{"formula": "AlInN2", "sg": "Pmn2_1", "xc": "MACE-MPA-0+D3(BJ) (machine-learned potential)", "enthalpy of formation [eV atom⁻¹]": -0.75}
{"formula": "Ga4In2Se3S3", "sg": "Cm", "xc": "PBE+D3(BJ)", "enthalpy of formation [eV atom⁻¹]": -0.58}
{"formula": "titanium orthosilicate", "sg": "P2/c", "xc": "vdW-DF-cx", "remark": "doubtful: it includes the strain energy of another functional's geometry", "enthalpy of formation [eV atom⁻¹]": -2.96}
{"formula": "SnCs2GeBr3Cl3", "sg": "Pmmm", "xc": "PBE+D3", "enthalpy of formation [eV atom⁻¹]": -1.51}